At the DFT-PBE level, CrNbC2 (space group P4/mmm) shows an energy of formation of -0.19 eV/atom.
At the optB88-vdW level, the tantalum niobium molybdenum phosphide TaNbMoP3 (space group #38) shows an energy of formation of -0.84 eV/atom.
At the MACE-MPA-0 (machine-learned potential) level, the lanthanum lutetium aluminum oxide La2LuAlO6 (space group #187) shows an energy of formation of -3.47 eV/atom.
At the DFT-PBE level, Tm2RuCo2Si5 (space group Ibam) shows an energy of formation of -0.78 eV/atom.
According to PBE+U, intermetallic Eu2SmAl11 (space group #71) has an energy of formation of -0.29 eV/atom.
According to DFT-r2SCAN, the hafnium zirconium chromium nitride HfZrCrN3 (space group #107) (remark: doubtful: it includes the strain energy of another functional's geometry) has an energy of formation of -1.58 eV/atom.
At the MACE-MPA-0 (machine-learned potential) level, the yttrium scandium indium nitride YSc4In3N8 (space group #6) shows an energy of formation of -1.06 eV/atom.
At the DFT-PBE level, the lanthanum molybdenum iron germanide La2MoFeGe2 (space group #115) shows an energy of formation of -0.38 eV/atom.
According to MACE-MPA-0 (machine-learned potential), ordered Hf0.8Zr0.2N (space group #166) has an energy of formation of -1.81 eV/atom.
According to PET-OMat-S (machine-learned potential), ordered NiAs0.5Sb0.5 (space group #8) has an energy of formation of -0.25 eV/atom.
At the DFT-PBE level, HfZrH4 (space group Fd-3m) (remark: doubtful: it includes the strain energy of another functional's geometry) shows an energy of formation of -0.53 eV/atom.
According to DFT-r2SCAN, the bismuth manganese iron oxide Bi2MnFeO6 (space group #146) (remark: doubtful: it includes the strain energy of another functional's geometry) has an energy of formation of -1.59 eV/atom.
At the DFT-PBE level, BeCd3Se2Te2 (space group #156) shows an energy of formation of -0.40 eV/atom.
According to DFT-PBEsol, MgCdZnO3 (space group P3m1) has an energy of formation of -1.70 eV/atom.
At the DFT-PBEsol level, ZrNb4VN6 (space group P3m1) shows an energy of formation of -1.32 eV/atom.
According to vdW-DF-cx, TaVO5 (space group P21/m) has an energy of formation of -2.73 eV/atom.
According to SevenNet-0 (machine-learned potential), ordered NiGe0.125Si0.875 (space group #6) has an energy of formation of -0.49 eV/atom.
According to revPBE, ordered PbS0.25Se0.75 (space group #44) (remark: doubtful: it includes the strain energy of another functional's geometry) has an energy of formation of -0.43 eV/atom.
According to MACE-MPA-0 (machine-learned potential), intermetallic MnMg2In (space group #225) has an energy of formation of 0.15 eV/atom.
As measured, GaAs (F-43m) has a formation enthalpy of -0.369 eV/atom (298 K). According to DFT-PBEsol, the gallium arsenide GaAs has an energy of formation of -0.32 eV/atom.
At the DFT-r2SCAN level, beta-cristobalite-like CO2 shows an energy of formation of -0.99 eV/atom.
According to DFT-PBE, the chromium niobium oxide CrNbO4 (space group #44) has an energy of formation of -2.29 eV/atom.
At the DFT-PBE level, TaSi3C4 (space group #156) (remark: doubtful: it includes the strain energy of another functional's geometry) shows an energy of formation of -0.12 eV/atom.
According to AM05, the lithium silver oxide LiAg7O4 (space group #12) (remark: doubtful: it includes the strain energy of another functional's geometry) has an energy of formation of -0.23 eV/atom.